First-principles data

Within r2SCAN with the RPA's correction, a neutral vacant carbon site (Va_C) in WMoC2 (space group Pmm2, #25) is found to have an energy of a vacancy of C with the RPA's correction of 2.33 eV.
Within DFT (r2SCAN), SrAuIn2 (space group Cmcm) is found to have a volume of 25.5 Å³/atom.